Computed values

otherwise H-passivated Si(001)-(2×1) surface, band of the symmetric Si-H stretch of SiH3 bonded to Ge (one mode per cell) at the reacting site after the step SiH3Cl(g) → SiH3* + Cl* (at the two atoms of one dimer (bare Ge and bare Ge)), slab model with a cell area of 2.4 nm² | DFT-PBEsol (remark: the product may have lower forms) | harmonic normal-mode frequency 2137 cm-1